{"compound": "alpha-quartz SiO2", "space_group": "P3221", "system": "Ag on Si's site, net spin 1 μB at charge -2 and 0 μB at charge -3, in a metastable form at charge -2", "method": "HISS", "remark": "an unsure charge correction; such values missed their lab check", "relaxation energy in charge state -2, from the equilibrium geometry of charge state -3 [eV]": 1.78, "relaxation energy in charge state -3, from the equilibrium geometry of charge state -2 [eV]": 1.47}
{"compound": "cubic Y2O3", "space_group": "Ia-3", "system": "Si on Y's site next to a vacancy of O, charge -1, C1 symmetry, local vibrational mode: the 2nd highest of 2", "method": "DFT-r2SCAN", "remark": "its lab check passed, but had no case like this", "mode frequency (harmonic) [cm^-1]": 700, "harmonic wavenumber for ²⁸Si → ³⁰Si isotopic substitution at the Si atom of the defect [cm^-1]": 695}
{"compound": "perovskite-type SrTiO3 co-doped on the Sr sublattice with 1 Bi and 1 Na per 8 formula units", "system": "lowest arrangement found, stress-free, space group Pmm2, pseudocubic axes a ≤ b ≤ c", "method": "DFT (LDA)", "remark": "not checked against measurements; functionals give different space groups; omits the quantum motion that keeps real SrTiO3 non-polar; includes local shifts around the defects", "average Ti polar off-centering along a [Å]": 0.000, "mean Ti polar displacement along the b axis [Å]": 0.000, "polar displacement parallel to c averaged over titanium sites [Å]": 0.097}
{"compound": "amorphous indium hafnium zinc oxide (In:Hf:Zn = 3:1:2 in atomic ratio) with interstitial hydrogen", "system": "145-atom sample no. 6", "method": "HSE06 + transition-state theory with r²SCAN prefactors", "remark": "a learned potential made the glass; the activation energy is too high, to judge by measurements on In-Ga-Zn oxides; corrected for the glass's own relaxation", "activation energy of diffusion for the defect in the +1 charge state, 100–400 °C [eV]": 1.66, "common logarithm of the pre-exponential diffusion constant D₀ in cm² s⁻¹, charge state +1, 100 to 400 °C": -0.9}
{"compound": "amorphous Ga-Zn-O with Ga:Zn = 1:2", "system": "O atom (bonded to 1 Ga and 3 Zn at 1.91 to 2.04 Å), defect-free, quenched sample 5", "method": "DFT-r2SCAN", "remark": "such values missed their lab check; a learned potential made the glass", "¹⁷O quadrupole coupling constant (C_Q) [MHz]": -1.84, "asymmetry parameter η of the electric field gradient tensor": 0.81}
{"compound": "Si on Se's site in free-standing monolayer GaSe", "method": "dielectric-dependent range-separated hybrid r²SCAN", "remark": "such values missed their lab check", "(0/+) CTL above the VBM [eV]": 0.51, "(0/+) CTL below the CBM [eV]": 3.23, "(+1/0) transition level referenced to vacuum [eV]": -6.28, "(−/0) CTL above the VBM [eV]": 2.32, "(−/0) CTL below the CBM [eV]": 1.42, "(0/-1) transition level referenced to vacuum [eV]": -4.48}
{"compound": "near-interface O dangling-bond defect backed by a single Ge, for GeO2 on Ge(110)", "system": "1.6 Å into the amorphous GeO2 from interface 1", "method": "DFT-HSE06", "remark": "one site in one model; the defect moves or rebonds away from this site; a nearby site is lower; a lower state of another sort isn't counted; its rebonding leaves an atom further out short of a bond; this method missed its lab check; includes rebonding", "optical (vertical) transition level ε_opt(0→-1) above the valence band edge of Ge [eV]": 0.34, "optical (vertical) transition level ε_opt(-1→0) above the valence band edge of Ge [eV]": -0.26, "total mass-weighted displacement, 0/-1 [amu^½ Å]": 16.1}
{"compound": "In-Ga-Zn oxide (amorphous, 2:1:3 metal atomic ratio)", "system": "Zn atom (bonded to 4 O; 3.49 Å from the defect) at an O vacancy (charge 0; the missing O was bonded to 3 In and 1 Zn; nearest metals Zn at 1.9 Å, In at 1.9 Å, In at 2.1 Å, In at 2.3 Å and Ga at 3.3 Å)", "method": "DFT-r2SCAN", "remark": "such values missed their lab check; a learned potential made the glass", "⁶⁷Zn quadrupolar coupling constant C_Q [MHz]": 12.8, "asymmetry parameter η of the electric field gradient tensor": 0.89}
{"compound": "amorphous In-Zn oxide (In:Zn = 1:5)", "system": "O atom (bonded to 4 Zn at 1.99 to 2.03 Å), defect-free, quenched sample 3", "method": "HSE06 on r²SCAN geometries", "remark": "such values missed their lab check; a learned potential made the glass", "¹⁷O quadrupole coupling constant (C_Q) [MHz]": 2.48}
{"compound": "Hf-O bond cleavage of cluster Hf(OH)3-OHf(OH)3 (modelling HfO2) by aqueous oxalic acid", "system": "3 further explicit waters, etchant at 1 mol/L, a path on which the metal first binds the new group", "method": "PBE0-D3(BJ)/SMD//B3LYP-D4", "remark": "this method missed its lab check; the change with temperature is unreliable; the metal has fewer neighbors than in many solids, so may react far more easily than its film; the metal may hold too few waters; ωB97M-V's barriers on metals are below measured ones; forms with a further bridge, which can be much lower, were left out", "log10 of the Eyring rate constant per bond (s⁻¹) at 80 °C and 1 M etchant": 4.1}
{"compound": "H/Si(100)-(2×1) at 1 ML coverage (one H on each dimerized Si)", "system": "band of the Si-H stretch of SiH bonded to three Si (4 modes per cell) at the reacting site after the step Si-H* + MoOCl4 → Si-MoOCl3* + HCl, 1.2 nm² cell", "method": "r²SCAN+rVV10", "remark": "not checked against measurements; the product may have lower forms", "IR intensity per cell with the field normal to the surface [km/mol]": 2.5}
{"compound": "bare monoclinic HfO2(-111)", "system": "surface Hf atom (bonded to 6 O, and to F of the adsorbate; 1.2 Å below the adsorbate-free surface's top heavy atom) beside intact adsorbed hexafluorobutadiene, coverage 0.76 per nm²", "method": "HSE06 ΔSCF on r²SCAN+rVV10 geometries", "remark": "its lab check passed, but had no case like this; at best metastable, as a reacted form is lower; less sure for a transition metal in a compound", "Hf 4f7/2 binding energy shift relative to the substrate peak [eV]": 0.35}
{"compound": "W-substituted R3m InGaZnO4 (Zn-site fraction 6.25%, dopant density 7.7×10²⁰ cm⁻³)", "system": "crystal with Ga and Zn in separate layers, periodic array of neutral dopants, at the undoped r2SCAN lattice, site symmetry 3m, no spin-orbit coupling", "method": "DFT-r2SCAN", "remark": "not checked against measurements", "mag. moment/dopant [μ_B]": 2.04, "atom-resolved magnetic moment M(W) [μ_B]": 1.49, "local magnetic moment on the neighbors of W [μ_B]": 0.13}
{"compound": "Si2N2O", "space_group": "Cmc21", "system": "Sc on Si's site, charge 0, spin 1/2, about C1 symmetry, nucleus: N with 2 Si at 1.75 Å and 1 Sc at 2.19 Å, with the most spin", "method": "r²SCAN on HSE06 geometries", "remark": "in a test radical the isotropic part was over 25% off the all-electron value", "isotropic hyperfine parameter A_iso of ¹⁴N [MHz]": 43.1, "nitrogen-14 anisotropic hyperfine parameter (A∥ − a)/2 [MHz]": 34.2}
{"compound": "ZB gallium monoarsenide", "system": "Zn_i defect, charge +1, 1 unpaired electron, no free-carrier scattering", "method": "PBEsol (partly with r²SCAN force constants) + T-matrix and Boltzmann transport", "remark": "the same calculation in r2SCAN missed its lab check on dopants that give free carriers; the defect's scattering is probably a little low; leaves out scattering by the defect's spin or reorientation; from a small supercell, whose images affect the defect strongly", "defect density required to reduce the lattice thermal conductivity by 10% at 300 K [cm⁻³]": 1e+19, "defect density required to reduce the lattice thermal conductivity by 50% at 300 K [cm⁻³]": 1.9e+20}
{"compound": "amorphous Ga-Zn-O with Ga:Zn = 1:1", "system": "O atom (bonded to 3 Ga; to 2 Ga without the defect; 2.60 Å from the defect) at interstitial H (charge -1; as H on metal; nearest metals Ga at 1.5 Å, Zn at 2.1 Å, Ga at 2.7 Å, Zn at 2.9 Å and Ga at 3.1 Å)", "method": "DFT-r2SCAN", "remark": "not checked against measurements; a learned potential made the glass; usually not the lowest form at this charge; includes a lasting rearrangement of the glass; without the cell's charged background, about 0.2 eV higher per unit of positive charge; with the core hole its sign may differ", "O 1s BE shift (initial state only) vs. mean O BE of the defect-free film [eV]": -0.66, "ΔEB(O 1s, initial state) with respect to the same site in the defect-free cell [eV]": 0.04}
{"compound": "h-boron nitride", "space_group": "P63/mmc", "system": "C_N–C_N, at the measured lattice, charge +1, spin 1/2, about C2v symmetry, nucleus: B with 2 N at 1.42 to 1.44 Å and 1 C at 1.54 Å, 1.54 Å from the atom with the most spin, mean of 2 alike", "method": "PBEsol on HSE06 geometries", "isotropic hyperfine parameter a for ¹¹B [MHz]": -8.20, "A_dip(¹¹B) (A∥ = A_iso + 2A_dip) [MHz]": 0.54, "¹¹B quadrupolar coupling constant CQ [MHz]": 3.93, "atomic spin population (Voronoi partitioning) [electrons]": 0.004}
{"compound": "substitutional N on an O site near the amorphous Al2O3/amorphous InGa3Zn2O8 interface", "system": "5.2 Å into the amorphous Al2O3 from interface 1, at a site bonded to 4 Al", "method": "DFT-HSE06", "remark": "one site in one model; this method missed its lab check; includes rebonding", "vertical charge transition level above the VBM of amorphous InGa3Zn2O8 (charge -1 → 0) [eV]": 0.29, "structural relaxation energy after vertical charging, q = -1 to q = 0 [eV]": 1.95, "total mass-weighted displacement, 0/-1 [amu^½ Å]": 11.7}
{"compound": "interstitial O near the interface of amorphous HfO2 on monolayer WSe2", "system": "0.2 Å into the monolayer WSe2 from interface 1, bonded to 1 Hf + 1 Se at charge 0, bonded to 3 Hf at charge -2", "method": "HSE06+D3(BJ)", "remark": "one site in one model; one charge is only metastable; the defect moves or rebonds away from this site; its depth differs with its charge; this method missed its lab check; includes rebonding", "vertical -1 → -2 transition level above the valence band maximum of monolayer WSe2 [eV]": 1.38, "structural relaxation energy after vertical charging, q = -1 to q = -2 [eV]": 2.60, "total mass-weighted displacement, -1/-2 [amu^½ Å]": 19.8}
{"compound": "bare Pd(111)", "system": "N atom (bonded to 2 C, and to Pd of the surface) of intact adsorbed pyridine, coverage 0.95 per nm²", "method": "r²SCAN ΔSCF on r²SCAN+rVV10 geometries", "remark": "its lab check passed, but had no case like this", "BE(N 1s) relative to the Fermi edge with single-line experimental calibration [eV]": 397.87}
{"compound": "ZrB2 (zirconium boride)", "space_group": "P6/mmm", "system": "interstitial palladium (Pd_i) diffusion", "method": "optB86b-vdW on r²SCAN geometries", "remark": "not checked against measurements; may not be converged with the cell's size", "formation energy of the highest transition state for Pd migration, referenced to bulk Pd [eV]": 10.82}
{"compound": "the second transition state in the aqueous cleavage of the Si-N bond of SiF2-NH in the ring SiF2NH(SiH2NH) (a cluster model of silicon nitride) by HF2⁻", "system": "3 further explicit waters, etchant at 1 mol/L, associative path; at this point: 2 H transfers", "method": "ωB97M-V/SMD//B3LYP-D4", "Wiberg bond index of the Si–N bond to the leaving group": 0.77, "q_IAO(central Si) [e]": 1.93, "intrinsic atomic orbital (IAO) charge of the departing nitrogen [e]": -1.20}
{"compound": "SiCl2SiCl3 adsorbed on the TiSi2 (131) facet terminated by silicon and titanium (C54 structure, a axis shortest, c axis longest)", "method": "RPBE//rev-vdW-DF2", "remark": "the same calculation in rev-vdW-DF2 missed its lab check; some starts fell apart, so it may be short-lived", "formation energy E_f with respect to gaseous HCl, SiH4 and H2 [eV]": -4.45}
{"compound": "aqueous [Ru(NH3)3(H2O)4]⁴⁺", "system": "capped trigonal prismatic, singlet", "method": "B3LYP-D4/C-PCM with 12 explicit outer waters", "dav(Ru–N_ammine) [Å]": 2.099, "average ruthenium–water bond length [Å]": 2.097, "total number of HBs donated to the outer solvating waters": 14, "number of HOH···solute hydrogen bonds from the outer waters": 0.00}
{"compound": "the aqueous cleavage of the Ti-O bond of TiF3-OSi(OH)3 (a cluster model of a silicate of Ti) by H2O2 (keeping its O-O bond)", "system": "3 further explicit waters, etchant at 1 mol/L, a path on which the metal first binds the new group", "method": "ωB97M-V/C-PCM//B3LYP-D4", "remark": "this method missed its lab check; the metal has fewer neighbors than in many solids, so may react far more easily than its film; the metal may hold too few waters; ωB97M-V's barriers on metals are below measured ones; forms with a further bridge, which can be much lower, were left out", "maximum Gibbs energy rise from the reactants or any minimum to a later transition state at 25 °C [kJ mol⁻¹]": 47.0, "log10 of the Eyring rate constant per bond (s⁻¹) at 25 °C and 1 M etchant": 4.6}
{"compound": "initially bare CoSi2(111), ending in a Si-Co-Si trilayer, after adsorbing 16.4 N per nm²", "system": "removal of one surface atom as Co(g), 1.10 nm² cell", "method": "r²SCAN+rVV10", "remark": "not checked against measurements; a rebuilt layer, which a real surface needn't reach; an upper bound; r2SCAN+rVV10's magnetism here may be an artefact", "removal energy at the easiest site found, with any ligands taken from the surface [eV]": 4.69}
{"compound": "aqueous-phase reaction of HF2⁻ with Si(SiH3)(OH)2-SiH3 (Si cluster model) that breaks the Si-Si bond", "system": "2 further explicit waters, etchant at 1 mol/L, associative path", "method": "DLPNO-CCSD(T)/CBS//B3LYP-D4 plus ωB97M-V/SMD solvation", "remark": "this method missed its lab check", "maximum Gibbs energy rise from the reactants or any minimum to a later transition state at 25 °C [kJ mol⁻¹]": 59.4, "log10 of the Eyring rate constant per bond (s⁻¹) at 25 °C and 1 M etchant": 2.4}
{"compound": "amorphous Ga-Zn-O with Ga:Zn = 5:1", "system": "O atom (bonded to 3 Ga; 2.94 Å from the defect) at an O vacancy holding two H (charge 0; as two H on metals; the missing O was bonded to 3 Ga; nearest metals Ga at 1.7 Å, Ga at 1.9 Å, Ga at 2.3 Å, Ga at 3.3 Å and Ga at 3.4 Å)", "method": "HSE06 on r²SCAN geometries", "remark": "such values missed their lab check; a learned potential made the glass", "¹⁷O quadrupole coupling constant (C_Q) [MHz]": 6.40}
{"compound": "non-crystalline Si3N4 with surface concentrations [NH2] = 4.3 nm⁻² and [NH] = 4.3 nm⁻²", "system": "etch step (*N)3SiF + HCl(g) → (*N)2SiClF + *NH (HCl breaking the Si-N back bond), at the Si that starts bonded to F at 1.61, N at 1.74, N at 1.74 and N at 1.75 Å, whose 1.74 Å bond breaks, 1.16 nm² cell", "method": "HSE06-D3(BJ)//r²SCAN+rVV10 with a ωB97M-V cluster correction", "remark": "not checked against measurements; its edge-sharing tetrahedra may be unusually reactive; one patch of a glass that a learned potential made; one site of one small amorphous model; the surface is metastable, as it has a lower form", "ΔE (separated reactants → product) [eV]": -0.49}
{"compound": "In-Ga-Zn oxide (amorphous, 1:2:1 metal atomic ratio)", "system": "In atom (bonded to 6 O; 3.69 Å from the defect) at interstitial H (charge -1; as H on metal; nearest metals Ga at 1.6 Å, Zn at 2.2 Å, Zn at 2.6 Å, Ga at 3.1 Å and Ga at 3.2 Å)", "method": "HSE06 on r²SCAN geometries", "remark": "such values missed their lab check, which had only other elements; a learned potential made the glass; usually not the lowest form at this charge; includes a lasting rearrangement of the glass", "nuclear quadrupole interaction constant C_Q(¹¹⁵In) [MHz]": -109}
{"compound": "initially bare Si0.5Ge0.5(100)-p(2×2) with buckled dimers after adsorption of 6.5 O per nm²", "system": "removal of one surface atom as Ge(g), 1.23 nm² cell", "method": "RPBE//r²SCAN+rVV10", "remark": "not checked against measurements; a rebuilt layer, which a real surface needn't reach; an upper bound; one random arrangement of the alloy", "removal energy at the easiest site found, with any ligands taken from the surface [eV]": 4.69}
{"compound": "tetragonal (P42/nmc) Hf0.5Zr0.5O2 with Mg on 6.25% of the cation sites and W on 6.25% of the cation sites", "system": "stress-free, one quasi-random Hf14Zr14Mg2W2O64 cell", "method": "DFT-PBEsol", "remark": "the same calculation in r2SCAN+rVV10 missed its lab check; the tetragonal cell is distorted, and is tetragonal only on average", "mean static dielectric constant at fixed strain": 42.6, "smallest principal component of the clamped static dielectric tensor": 20.5, "intermediate principal component of the static permittivity tensor (clamped)": 48.6, "greatest principal value of the static relative permittivity tensor at zero strain change": 58.7}